{"formula": "diamond-cubic Ge", "sg": "Fd-3m", "case": "Li-Sn pair (Li(i)–Sn(Ge)), using measured cell parameters, net charge +1", "xc": "r²SCAN", "⟨q_Bader⟩ over 2 Ge atoms at 2.2 Å from the defect centre [e]": -0.23, "⟨q_Bader⟩ over 4 Ge atoms at 3.2 Å from the defect centre [e]": -0.06, "⟨q_Bader⟩ over 4 Ge atoms at 3.6 Å from the defect centre [e]": -0.12, "Bader charge of one Ge atom 4.3 Å from the defect center [e]": -0.06, "⟨q_Bader⟩ over 3 Ge atoms at 5.1 Å from the defect centre [e]": 0.01, "Bader charge of one Ge atom 5.9 Å from the defect center [e]": 0.03}
{"formula": "h-BN", "case": "B-B pair (B(N)–B(N)), at the measured lattice, charge +1, spin 1/2, about Cs symmetry, nucleus: B with 1 N at 1.33 Å and 2 B at 1.56 to 1.57 Å, 1.56 Å from the atom with the most spin", "xc": "r²SCAN on HSE06 geometries", "remark": "in a test radical the isotropic part was over 25% off the all-electron value", "isotropic hyperfine parameter a for ¹¹B [MHz]": -9.34, "¹¹B anisotropic hyperfine constant b (A∥ = a + 2b) [MHz]": 5.89}
{"formula": "gaseous SbCl3(OMe2)⁺", "case": "doublet, cation of: trichloro(dimethyl ether)antimony", "xc": "ωB97X-D3(BJ)", "widest angle at antimony between Sb–Cl and Sb–O bonds [°]": 156}
{"formula": "Rh interstitial in a-SrTiO3", "case": "charge state q = +1, arithmetic mean over cells", "xc": "r²SCAN", "remark": "not checked against measurements; a learned potential made the glass", "energy barrier to migrate 10 Å from the most stable site [eV]": 2.56}
{"formula": "gaseous ZrCl2Br2", "case": "name: dibromodichlorozirconium", "xc": "binary-encounter-Bethe (BEB) theory on G0W0 levels//ωB97X-D3(BJ)", "remark": "not checked against measurements", "total electron ionization cross section at 12 eV [Å²]": 0.262, "total electron ionization cross section at 15 eV [Å²]": 3.21, "total electron ionization cross section at 20 eV [Å²]": 8.23, "total electron ionization cross section at 30 eV [Å²]": 14.3, "total electron ionization cross section at 50 eV [Å²]": 18.5, "total electron ionization cross section at 70 eV [Å²]": 19.0}
{"formula": "monoclinic HfO2", "sg": "P21/c", "case": "Si-C pair (Si(Hf)–C(O)), on O bonded to 4 Hf at 2.20 Å on average, magnetization 0 μB per cell at charge +2 and 1 μB per cell at charge +1, not the lowest-energy form at charge +2", "xc": "HSE06", "remark": "it has rearranged away from the named sites; one charge is never the lowest (negative U); the host also self-traps holes; such values missed their lab check", "PL band width W(0 K) for hole capture by the +1 state [eV]": 0.54}
{"formula": "Ca interstitial in a-SiOCN with 11% H", "case": "charge state q = 0, arithmetic mean over cells", "xc": "HSE06 on r²SCAN geometries", "remark": "not checked against measurements; the glass is a bond-switching model", "energy barrier to migrate 10 Å from the most stable site [eV]": 2.12}
{"formula": "fluorine-passivated Si(100)-2×1 surface with a single F on every dimer atom", "case": "I atom (bonded to Si of the surface) of reacted SiH2I2 (split into FH2ISi (with F from the slab, with no bond to the surface) and I (on Si)), adsorbate coverage of 0.85 per nm²", "xc": "PBEsol ΔSCF on r²SCAN+rVV10 geometries", "remark": "its lab check passed, but had no case like this; other products may be lower", "I 3d5/2 BE (vs. E_vac of the adsorbate-free surface, one-point calibration to experiment) [eV]": 625.70}
{"formula": "amorphous phase of In-Ga-Zn-O with 1:3:2 cation stoichiometry", "case": "Zn atom (bonded to 3 O at 1.82 to 1.97 Å), sample 8, generated by quenching, no defect introduced", "xc": "HSE06 on r²SCAN geometries", "remark": "such values missed their lab check; a learned potential made the glass", "zinc-67 quadrupolar coupling C_Q [MHz]": 47.1}
{"formula": "CHC(CF3)O on the (100) surface of rhodium", "xc": "rev-vdW-DF2", "total net Bader charge summed over the adsorbate atoms [e]": -0.71, "work function change upon adsorption at one adsorbate per 1.16 nm² [eV]": 0.20, "highest harmonic vibrational frequency of the adsorbate [1/cm]": 3017}
{"formula": "alpha-quartz GeO2", "case": "vacancy-F pair (V(Ge)–F(O)), charge -3, atom: Ge with 1 F at 1.72 Å and 3 O at 1.74 to 1.75 Å, 1.7 Å from the defect", "xc": "PBEsol ΔSCF on r²SCAN geometries", "remark": "such values missed their lab check; an unsure alignment", "binding-energy shift of the Ge 2p photoemission peak from its position in the defect-free material [eV]": -0.89}
{"formula": "fluorinated wurtzite ZnO(0001), with 5.6 bridging F per nm²", "case": "C atom (in C2H3O2; bonded to 2 O and C) of reacted acetic acid (split into C2H3O2 (on Zn) and H (on F)), adsorbate coverage of 0.92 per nm²", "xc": "r²SCAN on r²SCAN+rVV10 geometries", "remark": "the slab has an unscreened polarization field; other products may be lower", "initial-state Bader charge of C (no core hole) [e]": 1.63}
{"formula": "bilayer of BiTeI (Te-Bi-I from the bottom) on BiTeI (I-Bi-Te from the bottom) in AcB CaB stacking", "case": "site letters run upward through the stack, cations lowercase and anions uppercase", "xc": "r²SCAN+rVV10", "remark": "not checked against measurements", "valence-band maximum (VBM) at Γ vs. vacuum above the slab [eV]": -5.800, "fraction of the VBM probability density in layer 1 from the bottom [%]": 50, "fraction of the VBM probability density in layer 2 from the bottom [%]": 50, "energy of the conduction band bottom at the zone centre with the top-side vacuum level set to zero [eV]": -4.363, "fraction of the CBM state localized on layer 1 from the bottom [%]": 58, "fraction of the CBM state localized on layer 2 from the bottom [%]": 42}
{"formula": "diffusion of the pair of substitutional As and a vacancy on Si sites in bulk fluorite CoSi2", "xc": "PBEsol", "remark": "not checked against measurements", "migration activation energy [eV]": 1.76}
{"formula": "Pca2₁ Hf0.25Zr0.75O2 with 3.12% Ti on the cation sites", "case": "stress-free, Zr24Hf7TiO64 SQS supercell, one configuration", "xc": "HSE06", "remark": "not checked against measurements", "VRH bulk modulus [GPa]": 193, "VRH shear modulus [GPa]": 107}
{"formula": "fluorinated hexagonal La2O3(0001), with 15.0 F per nm²", "case": "band of the antisymmetric La-F stretch of F bonded to three La (mixed with the antisymmetric La-F stretch of F bonded to four La; La-F stretch of F bonded to three La; 4 modes per cell), A_cell = 1.2 nm²", "xc": "PBEsol", "remark": "not checked against measurements; one of several forms of this termination; less sure, as it couples to atoms that were held", "absolute IR intensity A per cell (E-field perpendicular to the surface) [km/mol]": 4.6}